Simulation summary

[r²SCAN on HSE06 geometries] tetragonal hafnium(IV) silicate (HfSiO₄) in I4₁/amd, B-Si pair (B_Si–Si_Hf), charge -2, spin 1/2, about Cs symmetry, nucleus: B with 4 O at 1.46 to 1.54 Å, part of the defect, 2.41 Å from the atom with the most spin: ¹¹B quadrupolar coupling constant C_Q = 0.74 MHz, atomic spin population (Voronoi partitioning) = 0.001 electrons
[HSE06] monoclinic gallium sesquioxide, Ca-Si pair (Ca_Ga–Si_Ga), lowest formation energy configuration for each q (remark: the supercell may bias an open shell's anisotropy; not checked against measurements): sensitivity of the defect formation energy to biaxial tensile strain in the (001) plane, charge state +1, electron chemical potential at the VBM = -176 meV/%, slope of defect formation energy vs. tensile strain, uniaxial stress along [100], charge +1, Fermi level at the valence band edge = -52 meV/%
[r2SCAN] Al at the Σ5 (001) twist grain boundary in fcc Cu, solute swapped for a Cu atom 2.8 Å from the plane of the boundary, one per 0.64 nm² of boundary area (remark: this method missed its lab check): E_seg vs. substitutional solute in bulk Cu (E_seg < 0: segregation favored) = 0.00 eV
[r2SCAN] wurtzite aluminium nitride, Be-Si pair (Be_Al–Si_Al), charge 0, C1 symmetry, local vibrational mode: the highest of 2, mostly of atoms other than the defect's Si and Be, in a phonon gap (remark: its lab check passed, but had no case like this): wave number within the harmonic approximation = 599 cm^-1
[PBEsol ΔSCF on r²SCAN+rVV10 geometries] monoclinic ZrO₂(1̄11) hydroxylated to 4.5 bridged OH groups/nm², I atom (bonded to Si) of intact adsorbed SiH2I2, at a coverage of 0.75/nm² (remark: its lab check passed, but had no case like this; at best metastable, as a reacted form is lower; a bond of the surface opens): I 3d5/2 BE (vs. E_vac of the adsorbate-free surface, one-point calibration to experiment) = 623.37 eV
[r²SCAN molecular dynamics] rearranged form of amorphous SiO2 with F, recoil ejection of SiF from the surface, kick along the outward normal to the group SiF as a whole, which has 3 Si-O bonds to the surface and whose Si lies 1.22 Å below the highest atom, 1.45 nm² cell at 0 K, one trajectory after a recoil of 23.14 eV (remark: a learned potential made the glass): rise in potential energy 72.21 fs into the simulation = 16.56 eV, rise in potential energy 102.9 fs into the simulation = 18.29 eV, rise in potential energy 136.59 fs into the simulation = 16.74 eV
[r2SCAN] interstitial H in amorphous In-Sn-Zn-O with an In:Sn:Zn atomic ratio of 3:1:2, average over O sites having 4 In–O bonds (remark: a learned potential made the glass; not checked against measurements): energy referenced to the average over O sites, charge +1 = 0.13 eV
[r²SCAN on HSE06 geometries] MgO in Fm-3m, Na on Mg's site, charge 0, spin 1/2, about Cs symmetry, nucleus: O with 6 Mg at 2.09 to 2.14 Å, 2.88 Å from the atom with the most spin (remark: HSE06, which gave the structure, may spread the hole too far; its structure isn't quite that of the measured centre; in a test radical the isotropic part was over 25% off the all-electron value): Fermi contact hyperfine coupling a_iso of ¹⁷O = -5.32 MHz, ¹⁷O anisotropic HFCC A_aniso (A∥ = A_iso + 2A_aniso) = -8.00 MHz
[harmonic transition-state theory on RPBE//rev-vdW-DF2] splitting of surface-bound Si₃H₈ into adsorbed SiH₃SiH₂SiH₂ and one hydrogen adatom on the silicon-terminated (101̄2) face of NbSi₂ precovered with 5.2 iodine atoms per square nanometer, periodic surface cell of 1.53 square nanometres (remark: an adsorbed state may be short-lived; the surface itself rearranges; the layer rearranges into a higher form than its reference, and a lower one may exist; no saddle, as the path falls straight to the products; the reactant is unbound in this method, so this means little): log10 k_fwd (s⁻¹) at 200 °C = 11.0, log10 k_fwd (s⁻¹) at 300 °C = 11.0, log10 k_fwd (s⁻¹) at 400 °C = 11.0
[TASK] H_i near the Al₂SiO₅/GaN(0001) interface, 2.4 Å into the GaN from interface 2, the N face, (000-1), of GaN against Al2SiO5, bonded to 1 Ga + 1 N at charge +1, bonded to 2 Ga at charge -1 (remark: one site in one model; shallow levels aren't counted): lowest-energy charge state with the Fermi level at the GaN valence band edge = 1 e, thermodynamically stable charge state at E_F = E_CBM in GaN = -1 e
[r2SCAN] interstitial O in amorphous In-Ga-Zn-O with an In:Ga:Zn atomic ratio of 1:1:2, at a site where it rests at charge 0 as a peroxide ion, with O bonded to Zn at 1.97 Å, In at 2.17 Å, and O bonded to Zn at 2.06 Å, Zn at 2.06 Å, Zn at 2.41 Å (remark: a learned potential made the glass; not checked against measurements, and a related check on crystals missed; a single hole may be bound too weakly; one site in one model): (0/-) charge transition level below the CBM = 0.38 eV, (-/2-) charge transition level below the CBM = 0.85 eV, acceptor ionization energy (0/-) = 1.05 eV, (-/2-) charge transition level above the VBM = 0.57 eV
[r2SCAN] Ni3Si in Pm-3m, interstitial Ar, most stable site, Ar takes a site of Si and pushes that atom out, Ar next to 11 Ni and 1 Si, one Si atom moved from its own site to a site of Ni, host Ni displaced off the lattice sites: q_Bader(Ar) = -0.19 e, Bader atomic volume of argon = 12.9 Å^3
[r²SCAN+rVV10] amorphous Al2O3, one triplet O2 molecule, at one cell's lowest site, centred 2.23 Å from the nearest atom of the undisturbed glass, closest contact O to O 2.41 Å, at rest (remark: a learned potential made the glass; the search can miss sites where the gas takes an electron or reacts): highest harmonic frequency of the guest (host atoms fixed) = 1580 cm^-1, 2nd highest harmonic vibrational wavenumber of the guest in the rigid glass = 260 cm^-1, 3rd highest guest harmonic frequency in the frozen-host approximation = 240 cm^-1, 4th largest harmonic wavenumber of the guest species with the host immobilized = 180 cm^-1, 5th largest harmonic wavenumber of the guest species with the host immobilized = 140 cm^-1, 6th largest harmonic wavenumber of the guest species with the host immobilized = 110 cm^-1
[HSE06 on r²SCAN geometries] amorphous In-Ga oxide (In:Ga = 2:1), O atom (bonded to 2 In and 1 Ga; 3.19 Å from the defect) at an O vacancy holding two H (charge +2; as one H on metal and a hydroxyl; the missing O was bonded to 2 In and 2 Ga; nearest metals Ga at 1.9 Å, In at 2.2 Å, In at 2.3 Å, Ga at 3.3 Å and Ga at 3.5 Å) (remark: such values missed their lab check; a learned potential made the glass): NQCC C_Q for ¹⁷O = 4.08 MHz
[BEEF-vdW on rev-vdW-DF2 geometries] clean GaN(101̄0), ordered monolayer of the phosphonic acid C11H25O4P (R-PO(OH)2 → RPO3H* + H*, R = 11-hydroxyundecyl, H* on a surface anion), grafting density 2.43 molecules/nm², 2 per simulation cell (remark: this kind of calculation missed its lab check; such changes were mostly too negative; protons moved, so the layer isn't quite the equation's product): coating-induced work function change Δφ from the vacuum level shift under flat-band conditions = 1.93 eV
[PBEsol on HSE06 geometries] 3C-carborundum, antisite Si on the C sublattice, 3C polytype, charge +1, spin 1/2, about Cs symmetry, nucleus: Si with 4 Si at 2.16 to 2.24 Å, part of the defect and with the most spin (remark: the isotropic part lacks core polarization): A_iso(²⁹Si) = -15.0 MHz, anisotropic part b of the silicon-29 hyperfine interaction (where A∥ = a + 2b) = -32.1 MHz
[HSE06] monoclinic hafnium(IV) oxide, Fe at an interstitial site, lowest formation energy configuration for each q (remark: not checked against measurements): ΔV_rel (q = +1, E_F = E_V) = 6.6 Å^3, ΔV_rel (q = +1, E_F = E_C) = 6.7 Å^3
[r2SCAN] C in Fd-3m, S on C's site next to interstitial H, charge -1, Cs symmetry, atom: the defect's H, with 1 S as neighbours: highest single-atom vibrational wavenumber with all other atoms frozen = 3082 cm^-1, Einstein wavenumber along the intermediate principal axis (all other atoms fixed) = 1972 cm^-1, lowest principal Einstein frequency of the atom with the rest of the lattice held fixed = 1658 cm^-1
[ωB97X-D3(BJ)] the transition state of the gas-phase reaction CoCp(CO)2 + Si(OH)(OSiH3)3 → Co(OH)(CO)2 + Si(OSiH3)3(cyclo[CHCHCHCHCH]), singlet path; second reactant: a molecular model of a lone silanol; surface modeled: silica (remark: another of the model's groups binds in the highest saddle, which may lie too low): imaginary frequency magnitude = 105 cm^-1, Co–Si distance for the extra bond between the two reactants = 2.53 Å, MBO of the extra Co–Si bond between the two reactants = 0.17, C–Si distance for the extra bond between the two reactants = 2.55 Å, MBO of the extra C–Si bond between the two reactants = 0.16, Hirshfeld fragment charge (first reactant) = 0.18 e
[r²SCAN with half a core hole] non-crystalline In–Ga–Zn oxide with [In]:[Ga]:[Zn] = 1:3:6, O atom (neighbours Zn at 2.03 Å (which has 4 O), In at 2.08 Å (5 O), Zn at 2.09 Å (5 O), In at 2.20 Å (6 O)), quenched, defect-free, sample ID 5, 1 eV broadening applied, energy calibrant: measured ZnO peak (remark: such values missed their lab check; a learned potential made the glass): rising-edge energy at 0.25 Mb in the O K-edge absorption spectrum = 531.38 eV, O K-edge XAS centroid (528–548 eV) = 538.50 eV, O K-edge XAS peak position (1st of 2 peaks) = 534.2 eV, photon energy of O K-edge absorption peak 2 of 2 = 538.5 eV
[LC-ωPBE-D3(BJ)/SMD//B3LYP-D4] Si–H bond cleavage in SiH₂(OH)-H by F⁻ in aqueous solution, 3 additional explicit H₂O, etchant at 1 mol L⁻¹, associative reaction path (remark: this method missed its lab check; the change with temperature is unreliable): log10 of the reaction rate per bond in 1/s from the Eyring equation at 80 °C with 1 M etchant = -3.1
[PBEsol on r²SCAN geometries] an extra Hf atom in amorphous Ru37Ta37N26, relaxed from the largest voids, mean over sites (remark: not checked against measurements; a learned potential made the glass): incorporation energy with respect to bulk Hf = -1.06 eV
[r²SCAN with HSE06 band edges] zinc-blende ZnS in F-43m, interstitial Al (remark: a lower state may be missing; the guest may have taken a host atom's site; such peaks were too low in GaN): free-to-bound emission peak (radiative hole capture, initial q = +1) = 1.13 eV
[r²SCAN+rVV10] β-Si₃N₄(101̄0) slab capped with 4.5 NH₂/nm² and 4.5 NH/nm², etch step (*N)3SiF + HF(g) + HF(g) → (*N)2SiF2 + *NH + HF(g) (HF breaking the Si-N back bond, with a second HF as the proton's relay), lateral cell size: 1.32 nm²: length of the newly formed Si–F bond in the product = 1.60 Å, length of the newly formed N–H bond in the product = 1.02 Å